We ran PET-MAD-S 1.6 (machine-learned potential) on In2Ga3AsSb4 in R3m and found that its compression modulus is 48 GPa. When a Pb_Tl center in Tl2AgPdCl6 in Fm-3m (1 in every 8 substituted) is calculated with r2SCAN, the lattice constant a is 10.01 Å, the avg. dopant–NN distance (12 neighbors) is 3.374 Å and the atomic volume change ΔΩ/Ω0 is 0.065 %. We ran r2SCAN+rVV10 on a Se_As center in Cs2GeAs2 in Ibam (1 in every 12 substituted) and found that its total magnetization of the cell is 1 Bohr magnetons and its maximum spin magnetic moment on a single atom is 0.180 Bohr magnetons. We ran HSE06 on Ti2HfGeO8 in Pm and found that its theoretical largest energy gap near the Fermi level is 4.589 eV and its theoretical electronic gap between occupied and empty levels is 4.589 eV. When a neutral V_Te center (site 1 of 5) in Hg5CdSeTe5 in P1 (24-atom simulation cell) is calculated with PBEsol, the average outward displacement of the defect's nearest neighbors is -0.293 Å and the max. displacement of host atoms is 2.814 Å. We ran HSEsol on GaCaI3 in C2/m and found that its theoretical minimum vertical band gap is 3.638 eV. We ran LDA on the (001) WTa2C3 surface in I4/mmm (thickness t = 19.8 Å) (remark: doubtful: it includes the strain energy of another functional's geometry) and found that its surface formation energy is 1.7 J m-2. We ran LDA on a Sn_Al center (site 6 of 6) in Al6PAsSb4 in P1 (1 in every 24 substituted) (remark: doubtful: it includes the strain energy of another functional's geometry) and found that its substitution energy is 1.4 eV.